{"formula": "(101̄1) rhombohedral CsS₂Yb surface", "sg": "R3̄m", "case": "top layer half a layer of Cs, then S", "xc": "r2SCAN+rVV10", "surface energy [J m⁻²]": 0.59}